- single adatom of Ir at a step of type A (square microfacet) on Pt(111): RPBE (remark: functionals disagree on its spin) step attachment energy at the ascending step edge, relative to the terrace (negative if bound to the step) -1.186 eV
- a single Au adatom at a B step (with a triangular microfacet) of Zr(0001): r2SCAN+rVV10 (remark: the slab's magnetism may be an artefact) step attachment energy at the ascending step edge, relative to the terrace (negative if bound to the step) -0.384 eV